Simulation summary

formula & space group & system & method & work function [eV] & experiment \\
\hline
Nb4GeC2Sb & P-6m2 & (11-20) surface, 4.9 Å film & vdW-DF2 & 3.96 & - \\
PdNi$_4$ & - & (110)-oriented slab, approximately 8 Å thick, {210} in cubic notation, with cobalt replacing the outermost nickel & PBEsol & 4.35 & - \\
(010)-oriented Zr$_2$Mo$_3$Ge$_4$ surface & P2$_1$/c, #14 & 10.2 Å thick film & HSE06 & 3.68 & - \\
(110)-oriented AgTeSe$_4$ surface & P2/c, #13 & 4.0 Å thick film & WC & 4.90 & - \\
(100)-oriented Ba$_2$Y$_2$Ge$_2$O surface & I4/mmm, #139 & 11.6 Å thick film & HISS & 2.92 & - \\
(100)-oriented Sc$_5$Bi surface & Cmmm, #65 & 4.5 Å thick film & PBEsol & 3.34 & - \\
TaGa$_2$Al & - & (100)-oriented slab, film thickness ca. 11 Å, Miller indices {110} referred to the underlying tetragonal lattice & PBEsol & 4.33 & - \\
(110)-oriented MnAgZn surface & P4/nmm, #129 & 7.9 Å thick film & HSE06 & 4.55 & - \\
(10-10)-oriented Zr$_6$CO$_2$ surface & P-31m, #162 & 14.6 Å thick film & LDA & 3.32 & - \\
(010)-oriented SiC surface & Cm, #8 & 7.4 Å thick film & LDA & 5.15 & SiC (phase not stated): work function 3.5 eV (thermionic emission) \\
(100)-oriented HfZrSn surface & Pnma, #62 & 11.7 Å thick film & optB88-vdW & 3.94 & - \\
TaSn$_2$PtSe$_8$ & Pm, #6 & isolated sheet, 2L & SOGGA & 5.19 & - \\
Pd2AgSn8 & C2/m & (100) surface, 8.2 Å film & PBEsol & 4.27 & - \\
Zr2TiGe2 & P4/mbm & (101) surface, 11.6 Å film & r2SCAN+SOC & 3.71 & - \\
MoSi2 & Pnma & (001) surface, 16.7 Å film & TASK & 3.17 & MoSi2 (I4/mmm): work function 4.5 eV (approximate mid-value of reported values) \\
TiRu$_2$Ge & - & (110)-oriented slab, thickness of about 8 Å, with substitution of the outermost Ge by Pb & WC & 3.99 & - \\
(100)-oriented SrIr$_2$In$_2$ surface & I4/mmm, #139 & 4.5 Å thick film & r2SCAN+SOC & 3.75 & - \\
(010)-oriented PtNiCu$_2$Al$_6$ surface & Cm, #8 & 6.2 Å thick film & MS0 & 4.71 & - \\
(10-10)-oriented Fe$_2$PtNi surface & R-3m, #166 & 4.5 Å thick film & r2SCAN & 4.84 & - \\
ZrAu2 & I4/mmm & (110) surface, 5.0 Å film & r2SCAN & 4.25 & - \\
(100)-oriented IrRhCo$_2$ surface & I-4m2, #119 & 7.2 Å thick film & r2SCAN & 4.70 & - \\
(11-20)-oriented AgCuAl$_4$ surface & P3m1, #156 & 8.5 Å thick film & HSE06 & 3.98 & - \\
SrAl$_2$H$_2$ & - & (11-20)-oriented slab, thickness of about 14 Å, with substitution of the outermost H by O & PBEsol & 3.83 & - \\
(110)-oriented Ir$_3$Ni$_7$ surface & C2/m, #12 & 10.4 Å thick film & v2-sregTM & 5.00 & - \\
Zr3RuO & Cmcm & (110) surface, 6.3 Å film & r2SCAN & 3.07 & - \\
(100)-oriented SrAu$_4$ZnIn surface & I-4m2, #119 & 7.1 Å thick film & HSE06 & 4.18 & - \\
SrGa2Al & Pnma & (010) surface, 10.4 Å film & HSE06 & 3.70 & - \\
(110)-oriented FeRh$_2$In surface & Fm-3m, #225 & 4.4 Å thick film & PBEsol & 4.66 & - \\
(110)-oriented RuSn$_4$ surface & Ccce, #68 & 5.5 Å thick film & r2SCAN & 4.56 & - \\
(10-10)-oriented Sr$_2$Au$_3$Ga$_6$ surface & P-62m, #189 & 13.6 Å thick film & HSE06 & 3.33 & - \\
(110)-oriented ZrTaIr$_2$ surface & P4/mmm, #123 & 10.5 Å thick film & r2SCAN+SOC & 4.17 & - \\
(100)-oriented Hf$_4$NiGe surface & I422, #97 & 6.5 Å thick film & HSE06 & 2.97 & - \\